DFT results

compound & theory & largest principal value of Z*(Mo) [e] \\
\hline
orthorhombic iron(III) molybdate & derived from Berry phases for the Born charges (r2SCAN+U) & 5.23 \\